DFT results

Cs$_{3}$SO$_{4}$H in #215 (keeping the Cs$_{3}$SO$_{4}$F lattice) was studied in r²SCAN+rVV10, where its calculated band gap equals 2.88 eV. ZrGe2O6 in P-31m was studied in TASK, where its calculated band gap equals 4.89 eV. Nb6AlPb in Pm-3 was studied in mBEEF, where its calculated band gap equals 0.00 eV. Within GW (G₀W₀@r²SCAN), ordered CuAl$_{0.5}$Ga$_{0.5}$S$_{0.5}$Se$_{1.5}$ in #1 is found to have a calculated band gap of 1.59 eV. beta-Ga2Se3 in Cc (+5.4% shear strain between [100] and [010]) was studied in r2SCAN, where its calculated band gap equals 1.56 eV. In experiments on unstrained Ga2Se3 (β, Cc), the band gap is 1.96 eV (300 K, indirect, electroabsorption). ordered Sn$_{0.3}$Ge$_{0.4}$Si$_{0.3}$ in #44 (+1.5% (001) biaxial strain, out-of-plane dimension fixed) was studied in HSE06, where its calculated band gap equals 0.56 eV. Within r²SCAN0, ordered AuAl$_{0.5}$Ga$_{0.5}$S$_{2}$ in #23 is found to have a calculated band gap of 2.85 eV. HAlSeO$_{5}$ in #15 (keeping the HAlSO$_{5}$ lattice) was studied in DSH, where its calculated band gap equals 7.89 eV. anticotunnite Li$_{2}$O (uniaxial strain ∥ [001]: +1.5%, transverse dimensions constant) was studied in r²SCAN0, where its calculated band gap equals 8.73 eV. As measured, unstrained Li2O (Fm-3m) has a band gap of 8.0 eV (single crystal). Within r²SCAN+D3(BJ), WV$_{2}$S$_{2}$Se$_{4}$ in #8 is found to have a calculated band gap of 0.00 eV. Within HSE06+D3(BJ), As$_{2}$S$_{2}$Se in #166 is found to have a calculated band gap of 1.19 eV. Measurements on As2S2Se (amorphous) find an optical gap of 2.1 eV. Within r2SCAN, In4Se3 in Pnnm (+5.4% shear strain between [010] and [001]) is found to have a calculated band gap of 0.49 eV. Experiment gives unstrained In4Se3 (orthorhombic, Pnnm) a band gap of 0.64 eV (direct). Within GW (G₀W₀@PBE), BN in #216 (+1% isotropic strain within the (111) plane) is found to have a calculated band gap of 6.05 eV. When unstrained BN (cubic (c-BN), F-43m) is measured, the band gap is 6.35 eV. In$_{3}$Ga$_{4}$Sb$_{4}$As$_{3}$ in #160 (+3.6% isotropic strain within the (0001) plane) was studied in HSE06, where its calculated band gap equals 0.00 eV. MnNi$_{2}$Ga$_{3}$ in #123 (keeping the MnNi$_{2}$Al$_{3}$ lattice) was studied in PBEsol+DMFT, where its calculated band gap equals 0.00 eV. Within WC, CrTiSiC$_{3}$ in #156 is found to have a calculated band gap of 0.00 eV.